Computed values

crystal & method & barrier height for holes going from KNbO3 to Ag0.5K0.5TaO3 [eV] & calculated bandgap of KNbO$_{3}$ [eV] & calculated bandgap of Ag0.5K0.5TaO3 [eV] \\
\hline
KNbO3/Ag0.5K0.5TaO3 heterostructure on Ag0.5K0.5TaO3(001) & a dielectric-dependent hybrid + spin-orbit coupling & -0.107 & 2.933 & 3.584 \\